Calculated properties

| Compound | Symmetry | System | Functional | Result |
|---|---|---|---|---|
| Ga2SeTe2 | - | sheet, on the lattice of Sb2SeTe2 | DFT (PBE) | lowest q = 0 optical phonon frequency ν$_{opt}$ (minus sign if imaginary) -99.88 cm⁻¹ |
| Y2Sc2AlInN6 | P2/m | - | B3LYP | calculated E$_g$ 2.3 eV |
| trigonal Ge1 O4 Ti1 | P$\bar{3}$m1 | +1.5% uniaxial deformation along [11$\bar{2}$0] | DFT (PBEsol) | V/N 23 Å³ per atom |
| YNbO4 | P21/c | - | DFT (r2SCAN) | directionally averaged hole effective mass (harmonic mean) 3.637 m_e |
| ordered W$_{0.5}$Mo$_{0.5}$Te$_2$ | - | two-dimensional structure, under an in-plane biaxial strain of -2% | DFT (PBEsol) | directionally averaged hole effective mass (harmonic mean) 0.601 m_e; E(ε) − E(0) 10.55 meV/atom; average in-plane stress (tensile positive) -2.441 N/m |
| trigonal Al4 N2 P1 Sb1 | P3m1 | - | SevenNet-0 (machine-learned potential) | E$_f$ -0.6 eV/atom |
| rutile-type RuO$_2$ | - | uniaxial strain ∥ [001]: +1%, transverse dimensions constant | DFT (PBEsol) | mean nearest-neighbor separation 1.938 Å; d$_{min}$(O–first shell) 1.938 Å; longest O bond length in the first coordination shell 1.982 Å |
| tetragonal Ge1 O2 Pb1 | P4/nmm | - | hybrid DFT (HSE06) | calculated E$_g$ 2.2 eV |